Simulation summary

r²SCAN gives Ta4CrMn (space group P4/mmm) a mean Ta Bader volume of 16.6 Å3, a mean Cr Bader volume of 13.2 Å3 and a mean Mn Bader volume of 14.2 Å3. r²SCAN gives In2Pd8Ti (space group #12) a mean Ti Bader volume of 9.8 Å3, a mean Pd Bader volume of 16.7 Å3 and a mean In Bader volume of 15.1 Å3. r²SCAN predicts that BiMgO5Ta (space group #61) has a mean Bi Bader volume of 19.2 Å3, a mean Mg Bader volume of 5.0 Å3, a mean Ta Bader volume of 9.2 Å3 and a mean O Bader volume of 13.8 Å3. r²SCAN gives Au6InZn8 (space group #148) a mean Au Bader volume of 22.8 Å3, a mean Zn Bader volume of 14.1 Å3 and a mean In Bader volume of 17.6 Å3. r2SCAN+rVV10 gives PRb5Te (space group #123) a mean Rb Bader volume of 32.2 Å3, a mean P Bader volume of 55.7 Å3 and a mean Te Bader volume of 68.0 Å3. r²SCAN predicts that La2MgHf (space group P4/mmm) has a mean La Bader volume of 29.9 Å3, a mean Mg Bader volume of 27.5 Å3 and a mean Hf Bader volume of 31.7 Å3. r²SCAN gives Al8LaSr3 (space group #156) a mean La Bader volume of 24.8 Å3, a mean Sr Bader volume of 19.3 Å3 and a mean Al Bader volume of 24.6 Å3. r²SCAN predicts that AlCe3S6 (space group #36) has a mean Ce Bader volume of 20.6 Å3, a mean Al Bader volume of 5.4 Å3 and a mean S Bader volume of 31.2 Å3.